Calculated properties

ordered AlSe<sub>0.5</sub>S<sub>0.5</sub>, two-dimensional crystal
functional: PBEsol
average nearest-neighbor distance: 2.347 Å
vertical distance between the top and bottom atoms: 5.022 Å
lattice parameter a: 3.629 Å
lattice constant b: 6.276 Å
average distance from the Al site to its 4 nearest neighbors: 2.430 Å

InN, applied [11-20]–[0001] shear of +1.5%
functional: PBEsol
average nearest-neighbor distance: 2.155 Å
minimum first-shell distance around In: 2.155 Å
maximum first-shell bond length around indium: 2.165 Å

BaCaTi2O6 (P4/mmm), +3.6% shear strain between [110] and [001]
functional: PBE
average nearest-neighbor distance: 2.085 Å
minimum first-shell distance around Ti: 1.904 Å
maximum first-shell bond length around titanium: 2.053 Å

monoclinic ScAlO<sub>3</sub> (#12), keeping the GaAlO<sub>3</sub> lattice
functional: LDA
average nearest-neighbor distance: 1.869 Å
average distance from the Sc site to its 4 nearest neighbors: 1.926 Å